Calculated properties

RhPd₄Ni₄, film, in (100) orientation,, slab thickness of about 8 Å, indexed in the ordered cell, Ni atoms nearest the surface replaced with Pt; PBEsol; magnetization M: 0.47 μ_B/atom
(112̄0)-oriented NaFeO₆I surface [P312], t_film = 7.5 Å; HISS; magnetization M: 0.44 μ_B/atom
(100)-oriented CoI₂O₆ surface [P2₁], t_film = 10.8 Å; LDA+U; magnetization M: 0.33 μ_B/atom
(100)-oriented Ni₄Al surface [Imma], t_film = 7.6 Å; r2SCAN; magnetization M: 0.36 μ_B/atom
SnTaVS₆ [Cm], two-dimensional structure, 1-layer; LDA; magnetization M: 0.17 μ_B/atom
(100)-oriented Hf₂Co₂Au surface [P4/mbm], t_film = 3.5 Å; LDA; magnetization M: 0.22 μ_B/atom
Fe₂NiW [P4/mmm]; PBEsol; magnetization M: 0.41 μ_B/atom
BaMn2Ge2 [I4/mmm], (101) surface, 11.5 Å film; r2SCAN; magnetization M: 1.23 μ_B/atom
PdNi, film, in (112̄0) orientation,, t ≈ 8 Å, outermost Pd atoms replaced with Ru; HSE03; magnetization M: 1.04 μ_B/atom
(101)-oriented Co₂Al₃ surface [I4/mmm], t_film = 8.6 Å; HISS; magnetization M: 0.41 μ_B/atom
PrAgSb2 [P4/nmm]; PBEsol; magnetization M: 0.48 μ_B/atom
Hf₂WTiO₈ [Immm]; HSE06; magnetization M: 0.17 μ_B/atom
(112̄0)-oriented MoRu₄Co surface [P6̄m2], t_film = 8.1 Å; vdW-DF2; magnetization M: 0.34 μ_B/atom
(100)-oriented Mn₂B surface [I4/mcm], t_film = 10.0 Å; r2SCAN; magnetization M: 1.33 μ_B/atom
(110)-oriented TaNbMoMn surface [P4mm], t_film = 6.6 Å; r2SCAN (remark: doubtful: the cells may be in different spin or electronic states, so their differences needn't come from the stated change); magnetization M: 0.57 μ_B/atom
FeCo5Zn2 [I4/mmm], (100) surface, 9.8 Å film; r2SCAN; magnetization M: 1.38 μ_B/atom
CoAlGe [P4/nmm]; LDA; magnetization M: 0.15 μ_B/atom
Hf₃VTe₈ [R3̄m], two-dimensional structure, 1-layer; r2SCAN+D3(BJ) (remark: doubtful); magnetization M: 0.14 μ_B/atom
(110)-oriented Ti₂CrIr surface [Fm3̄m], t_film = 8.6 Å; PBEsol; magnetization M: 0.39 μ_B/atom
VH4O2ICl [Cm]; DD-r2SCANH (remark: not the ground state); magnetization M: 0.33 μ_B/atom
Ti₅Ni₄Pd₂Al [Imm2]; LDA; magnetization M: 0.00 μ_B/atom
(112̄0)-oriented PdNi₅ surface [P6̄m2], t_film = 6.3 Å; vdW-DF-C09; magnetization M: 0.63 μ_B/atom
NdNiSb2 [P4/nmm]; PBEsol+SOC; magnetization M: 0.82 μ_B/atom
Ni₇PdCu₂Ag₂ [P1]; r2SCAN; magnetization M: 0.38 μ_B/atom
NpPt [Cmcm], (010) surface, 5.1 Å film; r2SCAN (remark: doubtful: the cells may be in different spin or electronic states, so their differences needn't come from the stated change); magnetization M: 2.20 μ_B/atom
Fe2Pd3Pt3 [Fmmm]; vdW-DF-cx (remark: not the ground state); magnetization M: 1.06 μ_B/atom
(110)-oriented Ti₄VGa₅ surface [P4/mmm], t_film = 3.9 Å; PBEsol; magnetization M: 0.31 μ_B/atom
(100)-oriented V₂GeO₆ surface [C2/m], t_film = 13.8 Å; HSE06; magnetization M: 0.22 μ_B/atom
(001)-oriented Ta₆Cr₅Mn surface [Immm], t_film = 6.5 Å; r2SCAN; magnetization M: 0.85 μ_B/atom
(110)-oriented Fe₃Co₃Ni surface [I4mm], t_film = 3.5 Å; r2SCAN; magnetization M: 2.24 μ_B/atom
UPt [R-3m], (11-20) surface, 7.1 Å film; LDA; magnetization M: 0.71 μ_B/atom
BaCuCrAs2 [I-4m2], (100) surface, 8.1 Å film; MVS; magnetization M: 0.60 μ_B/atom